C2/c Cu6Sn5(100) on P42/mnm RuIn3(101) was studied in r2SCAN+rVV10, where its shortest distance across equals 2.51 Å and its interface dipole equals 0.68 eV. MoP(101̄0) (P6̄m2) deposited on BaAu₂O₄(101) (I4₁/a) was studied in r2SCAN+rVV10, where its shortest distance across equals 1.53 Å and its interface dipole equals 1.60 eV.